Calculated properties

crystal	symmetry	case	method	remark	summed spin population Σρ(Hf) [electrons]	summed spin population Σρ(N) [electrons]	summed spin population Σρ(O) [electrons]	summed spin population Σρ(Zr) [electrons]
HfO2	Pca21	N on O's site next to Zr on Hf's site, charge 0, spin 1/2, on the O site with 3 Hf at a mean 2.10 Å, about C1 symmetry	PBEsol on HSE06 geometries	the electron may be partly the host's own	0.00	0.76	0.25	-0.01